First-principles data

Q: What does PBEsol give for cadmium zinc mercury telluride (Cd4ZnHgTe6) (No. 1)?
A: The volume is 33.1 Å³ per atom.

Task: estimate the MACE-MPA-0 (machine-learned potential) result for Fe4As3PSe4 (No. 1) (ordered P1 structure with 40% unlike-atom pairs).
Answer: energy relative to the P1 order with 50% unlike pairs 0.735 meV/atom

Task: estimate the Stillinger-Weber (force field) result for HgZn7Se7Te (No. 156).
Answer: lowest optical phonon at the zone centre (negative if imaginary) 22.76 cm⁻¹

Q: What does LDA give for ZrTeSe4 (No. 12) ((100) in-plane biaxial strain of +1.5%)?
A: The volume is 26.0 Å³ per atom.